{"formula": "In dangling bond with two As and one O back bonds near the interface between Al₂O₃ and In-terminated InAs(001)", "case": "in InAs, 0.5 Å from the lower cation-terminated InAs(001)/Al₂O₃ interface (no. 2)", "xc": "HSE06", "remark": "one site in one model; shallow levels aren't counted; a nearby site is lower; a lower state of another sort isn't counted", "sole stable charge state within the InAs band gap [e]": 1}